Compound & Space group & System & Method & Remark & MAE per atom (> 0 for easy axis) [meV/atom] & Magneto-crystalline anisotropy energy (MAE) per volume (positive values favour an easy axis) [MJ/m³] \\
\hline
CoPt6Sn & P4/mmm & +1% biaxial strain in the (001) plane & DFT (PBEsol) & doubtful & -0.030 & -0.319 \\
Pd$_{6}$NiAg & P4/mmm & +1% uniaxial strain along [001], other dimensions held & DFT (PBEsol) & doubtful: differences from other cells or methods may come from unequal k-meshes, smearings or other settings & -0.020 & -0.218 \\